Computed values

1. amorphous In-Ga-Zn oxide (In:Ga:Zn = 1:4:1), O atom (bonded to 1 Ga and 2 Zn; 2.76 Å from the defect) at an O vacancy holding two H (charge +2; as one H on metal and a hydroxyl; the missing O was bonded to 3 Ga; nearest metals Ga at 1.5 Å, Zn at 2.9 Å, Ga at 3.0 Å, Ga at 3.0 Å and Ga at 3.0 Å): HSE06 on r2SCAN geometries (remark: such values missed their lab check; a learned potential made the glass; includes a lasting rearrangement of the glass) C_Q(¹⁷O) 5.12 MHz
2. a-In–Ga–Zn–O with cation ratio In:Ga:Zn = 1:1:4, O atom (of a hydroxyl; neighbours Zn at 1.97 Å (which has 5 O), Zn at 2.07 Å (5 O), Zn at 2.09 Å (5 O); H at 0.970 Å; 0.97 Å from the defect) at interstitial H (charge +1; as a hydroxyl; nearest metals Zn at 2.4 Å, Zn at 2.4 Å, Zn at 2.5 Å, Zn at 2.7 Å and In at 2.7 Å): LAK on r2SCAN geometries (remark: such values missed their lab check; a learned potential made the glass) C_Q(¹⁷O) -6.39 MHz, asymmetry parameter of the nuclear quadrupole interaction 0.42
3. In-Zn-O in the amorphous phase (In:Zn at. ratio 1:2), O atom (bonded to 1 In and 2 Zn; 3.15 Å from the defect) at interstitial H (charge -1; as a hydroxyl; nearest metals Zn at 2.5 Å, Zn at 2.6 Å, Zn at 2.6 Å, In at 2.7 Å and In at 2.7 Å): HSE06 on r2SCAN geometries (remark: such values missed their lab check; a learned potential made the glass; it may ionize in a larger cell; metals trap two of the electrons, and in HSE06 such forms are almost never as stable as charge +1; includes a lasting rearrangement of the glass) C_Q(¹⁷O) 5.05 MHz
4. amorphous Ga-Zn oxide (Ga:Zn = 2:1), O atom (bonded to 2 Ga and 1 Zn at 1.82 to 1.95 Å), defect-free, quenched sample 3: r2SCAN with semicore states (remark: such values missed their lab check; a learned potential made the glass) C_Q(¹⁷O) 4.91 MHz
5. amorphous In-Ga oxide (In:Ga = 1:1), O atom (bonded to 1 In and 2 Ga at 1.81 to 2.13 Å), defect-free, quenched sample 8: LAK on r2SCAN geometries (remark: such values missed their lab check; a learned potential made the glass) C_Q(¹⁷O) 5.65 MHz
6. In-Ga-O in the amorphous phase (In:Ga at. ratio 1:2), O atom (bonded to 1 In and 2 Ga; 1.94 Å from the defect) at interstitial H (charge -1; as a hydroxyl; nearest metals Ga at 2.3 Å, In at 2.5 Å, In at 2.5 Å, In at 2.8 Å and Ga at 3.1 Å): r2SCAN (remark: such values missed their lab check; a learned potential made the glass; metals trap two of the electrons, and in HSE06 such forms are almost never as stable as charge +1; includes a lasting rearrangement of the glass) C_Q(¹⁷O) 4.48 MHz, asymmetry parameter of the nuclear quadrupole interaction 0.80
7. amorphous In-Ga-Zn oxide (In:Ga:Zn = 3:2:1), O atom (bonded to 3 In and 1 Ga at 2.02 to 2.25 Å), defect-free, quenched sample 4: r2SCAN with semicore states (remark: such values missed their lab check; a learned potential made the glass) C_Q(¹⁷O) -2.32 MHz
8. In-Ga-O in the amorphous phase (In:Ga at. ratio 1:5), O atom (neighbours Ga at 1.88 Å (which has 4 O), Ga at 1.89 Å (4 O), Ga at 1.98 Å (4 O); 2.21 Å from the defect) at an O vacancy (charge +2; the missing O was bonded to 1 In and 2 Ga; nearest metals Ga at 2.1 Å, Ga at 2.4 Å, In at 2.5 Å, Ga at 3.6 Å and Ga at 3.6 Å): r2SCAN (remark: such values missed their lab check; a learned potential made the glass; includes a lasting rearrangement of the glass) C_Q(¹⁷O) 7.07 MHz, asymmetry parameter of the nuclear quadrupole interaction 0.42
9. amorphous In-Ga-Zn oxide (In:Ga:Zn = 1:1:2), O atom (bonded to 1 In, 1 Ga and 2 Zn; 2.84 Å from the defect) at interstitial H (charge -1; as H on metal; nearest metals Zn at 1.8 Å, Zn at 1.8 Å, Zn at 2.5 Å, Zn at 2.7 Å and In at 3.0 Å): HSE06 on r2SCAN geometries (remark: such values missed their lab check; a learned potential made the glass; usually not the lowest form at this charge) C_Q(¹⁷O) 2.21 MHz
10. a-In–Ga–Zn–O with cation ratio In:Ga:Zn = 5:1:3, O atom (bonded to 4 In; 3.09 Å from the defect) at an O vacancy holding two H (charge 0; as two H on metals; the missing O was bonded to 2 In and 2 Zn; nearest metals In at 2.1 Å, Zn at 2.3 Å, In at 2.4 Å, Zn at 2.6 Å and Zn at 3.7 Å): r2SCAN (remark: such values missed their lab check; a learned potential made the glass) C_Q(¹⁷O) -1.98 MHz, asymmetry parameter of the nuclear quadrupole interaction 0.89
11. Ga-Zn-O in the amorphous phase (Ga:Zn at. ratio 1:1), O atom (bonded to 1 Ga and 3 Zn; to 4 Zn without the defect; 2.78 Å from the defect) at an O vacancy (charge 0; the missing O was bonded to 2 Ga and 2 Zn; nearest metals Ga at 1.2 Å, Ga at 1.6 Å, Zn at 2.4 Å, Zn at 2.4 Å and Zn at 3.4 Å): r2SCAN (remark: such values missed their lab check; a learned potential made the glass) C_Q(¹⁷O) -4.88 MHz, asymmetry parameter of the nuclear quadrupole interaction 0.59
12. amorphous In-Ga oxide (In:Ga = 3:1), O atom (bonded to 1 In and 2 Ga; 2.88 Å from the defect) at an O vacancy holding one H (charge +1; as H on metal; the missing O was bonded to 3 In and 1 Ga; nearest metals Ga at 1.8 Å, In at 2.2 Å, In at 2.3 Å, In at 2.8 Å and Ga at 3.4 Å): HSE06 on r2SCAN geometries (remark: such values missed their lab check; a learned potential made the glass) C_Q(¹⁷O) 5.06 MHz